First-principles data

DFT (PBEsol) run on In4AlP4Sb (Cm), (11-20) surface plane, 8.4-Å-thick slab finished: calculated band gap E_g = 1.07 eV
DFT (r2SCAN) run on Co-Pd compound CoPd2 (C2/m), (100) surface plane, 19.4-Å-thick slab finished: electronic DOS in a window of about ±0.2 eV centered on the Fermi energy = 0.764 states/eV per atom, spin polarization near the Fermi level = -67.62 %, highest spin magnetic moment among all atomic sites = 2.276 μ_B
DFT (r2SCAN) run on Ni-Au-Co compound Ni5AuCo2 (I4/mmm) finished: V/N = 11.7 A^3/atom
DD-r²SCANH run on AgNb3O8 (Cm) finished: calculated maximum bandgap in the neighbourhood of the Fermi energy = 3.744 eV, calculated gap between the highest occupied and lowest unoccupied levels = 3.744 eV
DFT (LDA) run on Ca2CdAs2 (Cmc21), (110) surface, 12.4 Å film finished: EA = 2.71 eV
r²SCAN+SOC run on Sc2SbS (R3m) finished: V/N = 21.4 A^3/atom
DFT (PBEsol) run on barium cobalt tantalum oxide BaCoTaO5 (C2/c), (010) surface plane, 9.5-Å-thick slab finished: ionization energy = 5.06 eV
DFT (PBEsol) run on Mg2SiO4 (Fddd), (010) surface plane, 4.7-Å-thick slab finished: calculated minimum direct band gap = 3.602 eV; vs experimental value: bulk Mg2SiO4 (forsterite, Pnma): band gap 8.4 eV (single crystal)
DFT (PBEsol) run on In2PAs (Pmc2_1), (010) surface plane, 7.3-Å-thick slab finished: ionization energy = 4.89 eV
DFT (LDA) run on Ga5P4Sb (Cm), neutral P vacancy (site 3 of 4), 30-atom cell, chemical potentials of the pure elements (remark: doubtful: it includes the strain energy of another functional's geometry) finished: energy of formation = 3.42 eV
HSEsol run on scandium titanium nitride Sc4TiN5 (I4/mmm) finished: calculated band gap E_g = 0.00 eV
DFT (PBEsol) run on Y8C3NSe4 (R-3m) finished: bulk elastic modulus = 109 GPa
HISS+SOC run on MgGeAs2 (I-42d), Mo substituting for Ge, 1 in 8 (remark: doubtful) finished: calculated maximum bandgap in the neighbourhood of the Fermi energy = 1.020 eV
DFT (PBEsol) run on Zr-Pd-Al compound Zr2PdAl (P4/mmm), (110) surface plane, 6.4-Å-thick slab finished: surface energy γ = 1.73 J m⁻²
rev-vdW-DF2 run on Ni5AsTe2 (I4/mmm), 2D sheet, 1L finished: electronic DOS in a window of about ±0.2 eV centered on the Fermi energy = 0.744 states/eV per atom
DFT (PBEsol) run on Nb-Mo-Ru compound Nb6Mo5Ru (Immm), (001) surface plane, 13.5-Å-thick slab finished: electronic DOS in a window of about ±0.2 eV centered on the Fermi energy = 0.740 states/eV per atom